DFT results

## O-site vacancy at the (010)-plane 180° domain wall in Pca2₁ orthorhombic HfO2, with the tetragonal pattern kept and the polar layers in register, charge +2, defect at (0.25, 0.75, 0.25) of the non-polar parent's cell, 3-fold O site, one defect per 106 Å² of wall, wall moving with oxygen staying in its cation tetrahedron
HSE06 on r2SCAN+rVV10 geometries results
remark: not checked against measurements; a lower form on the path isn't counted; uncorrected for its images' field, which can attract the wall
activation energy of the single wall step that crosses the defect, taken in the easier direction: 0.048 eV
ΔE‡ of the domain-wall step through the defect, harder direction: 0.050 eV
overall barrier to wall passage through the defect, lower-barrier direction: 0.841 eV
overall migration barrier of the domain wall past the defect in the harder direction: 0.854 eV